DFT results

* O vacancy near the interface of monoclinic HfO<sub>2</sub>(001) on amorphous SiO<sub>2</sub>, 0.5 Å into the monoclinic HfO2 from interface 2, total charge +2, reaction: H in the O vacancy + H on a nearby anion → the vacancy + H2: r²SCAN + harmonic transition-state theory (remark: one path at one site in one model; an end point may not be fully relaxed; more than one step, with one saddle converged; only H's modes are counted, with one too many at the saddle; no tunnelling; not checked against measurements) H/D KIE for the reverse step at 125 °C 0.9, H/D KIE for the reverse step at 400 °C 1.0